Formula  System  Functional  Remark  Result
(101) face of α-cristobalite (SiO2) bearing 4.9 single silanols (≡Si–OH) per square nanometre  reaction Mg-O-H* + SiCl4 → Mg-O-SiCl3* + HCl (next cycle's ligand exchange; following O-H* + MgCp2 → O-Mg(C5H5)* + CpH and then O-Mg(C5H5)* + H2O → O-Mg(OH)* + CpH; the grafted Mg is bonded to two O and one OH of the surface), simulation box cross-sectional area: 1.63 nm2  HSE06-D3(BJ)//r2SCAN+rVV10  r2SCAN+rVV10 missed its lab check on barriers; a higher saddle may lie on the way; the starting surface has a lower form  activation barrier from an intermediate 0.43 eV; energy of the transition state with respect to the infinitely separated reactants -1.08 eV; barrier for the reverse step from an intermediate 0.23 eV; overall E_a (max. rise from any state to a later state, incl. desorption) 0.73 eV
H/Ge(100)-(2×1) with H-Ge-Ge-H dimers  etch step (*Ge)GeH3 + *Ge-H → *Ge + *Ge + GeH4(g) (GeH4 leaving, with a neighbour's H; once the site has reacted with 2 H2), simulation box with 1.28 nm² in-plane area  r2SCAN+rVV10  this method missed its lab check on barriers  ΔE‡ 1.51 eV; overall E_a (max. rise from any state to a later one, incl. desorption) 1.51 eV